First-principles data

| crystal | space group | functional | volume-normalized absorption cross section of a small nanosphere in water (400–700 nm) [μm²/μm³] | volume-normalized absorption cross section of a small nanosphere in water (700–1350 nm) [μm²/μm³] |
|---|---|---|---|---|
| orthorhombic YTi2Si4 | Immm | r2SCAN meta-GGA | 15 | 4.8 |